polar o-phase (Pca21) HfO2 (001) film with 6 layers of metal ions and vacuum on both sides, c as the polar axis, (1×2) cell, adsorbates: 2 OH⁻ (positive face) and 2 H⁺ (negative face), defects per 52 Å² cell: 2 Sc_Hf and 1 V_O, dopant site: outermost cation layer at the positive polar face by PBEsol on r²SCAN+rVV10 geometries (remark: not checked against measurements) -> solution energy (taking up bixbyite Sc2O3 and giving off monoclinic HfO2) 0.037 eV per Sc